| formula | space group | functional | remark | ω_max(Γ) [cm-1] |
|---|---|---|---|---|
| SrAg2O2 | P-3m1 | BLYP | without LO-TO splitting | 342 |